Calculated properties

rhombohedral O6 Sc2 Sn1 Zn1 (space group R3) / DD-r2SCANH / computed energy gap 5.66 eV
rhombohedral C3 Ge5 Pb1 Si7 (space group R3m) / AM05 / computed energy gap 0.00 eV
triclinic Al2 In2 Li4 S5 Se3 (space group P1) / PBEsol+D3 / computed energy gap 2.61 eV
rhombohedral Mo3 N7 Ti2 Zr2 (space group R3m) / HSE06 / computed energy gap 0.00 eV
monoclinic Mo4 S1 Te9 V1 (space group Cm) / HISS / computed energy gap 0.00 eV
tetragonal Ni1 Pt8 (space group I4/mmm) / HSE06 / computed energy gap 0.00 eV
MgCoNi3O8 (space group R-3m), +1.5% biaxial strain in the (11-20) plane / HISS / computed energy gap 0.00 eV
monoclinic Be1 Cu1 Ga1 Se3 (space group Cm), Cm atomic arrangement with 57% mixed pairs / HSE06 / computed energy gap 0.88 eV
Nb11Ta (space group Cmmm) / HSE06 / computed energy gap 0.00 eV
tetragonal C1 Si5 Sn2 (space group I-4), +3.6% equibiaxial strain in (001) / LMBJ / computed energy gap 0.23 eV
tetragonal Ag1 Ge2 Hf1 (space group P4/nmm) / PBEsol / computed energy gap 0.00 eV
CaAlBr6 (space group Fm-3m) / HSEsol / computed energy gap 0.00 eV
Sb4SeTe5 (space group Imm2), at 4.5 GPa / HSE06 / computed energy gap 0.00 eV
orthorhombic O6 Sb2 Te1 (space group Aea2) / HSE06 / computed energy gap 1.57 eV
orthorhombic Pb1 Pt2 Sc1 (space group Cmcm) / WC / computed energy gap 0.00 eV
Zr2WTe6 (space group C2/m) / mBEEF / computed energy gap 0.00 eV